DFT results

Within PBEsol, Ti-for-Hf substitution in the amorphous HfO₂ layer of an Ru(0001)-electrode stack (d = 2.8 Å from the electrode's outermost plane, interface 1, 5 O + 3 Ru coordination, 10.5×10¹³ cm^-2) (remark: one site in one model; includes a wider rearrangement of the stack; another form of the defect shifts it differently; only its sign was checked against measurements) is found to have a shift of the electron barrier (positive if the effective work function rises) of 0.14 eV.
Within PBEsol, interstitial chlorine in a stack of amorphous Al₂O₃ sandwiched between Ru(0001) electrodes (2.0 Å from the outermost atomic plane of the electrode at interface 1, 10.5×10¹³ cm⁻²) (remark: one site in one model; only its sign was checked against measurements) is found to have a shift of the electron barrier (positive if the effective work function rises) of -0.03 eV.
substitutional Nb on the Hf site in an a-HfO₂/a-SiO₂ stack between TiN(001) electrodes with an excess of 1.7 O per nm² (2.6 Å from the electrode's outermost atomic layer at interface 1 with the amorphous HfO₂, bonded to 1 N plus 6 O, 8.6×10¹³ cm⁻²) was studied in r2SCAN (remark: one site in one model; only its sign was checked against measurements), where its shift of the electron barrier (positive if the effective work function rises) equals 0.01 eV.
C_i in a supercell of m-HfO₂(010) between TiN(001) electrode slabs with an added 3.7 O per nm² (9.4×10¹³ defects/cm² in the electrode's outermost atomic layer at interface 1) was studied in r2SCAN (remark: one site in one model; another form of the defect shifts it differently; only its sign was checked against measurements), where its shift of the electron barrier (positive if the effective work function rises) equals 0.04 eV.
a Ti vacancy in a stack of amorphous ZrO2 between TiN(001) electrodes with 5.2 more O per nm² (in the electrode's outer plane at interface 1, at a site bonded to 5 N + 1 O, 8.6×10¹³ per cm²) was studied in PBEsol (remark: one site in one model; includes another atom's leaving its site; includes a wider rearrangement of the stack; another form of the defect shifts it differently; only its sign was checked against measurements), where its shift of the electron barrier (positive if the effective work function rises) equals 0.02 eV.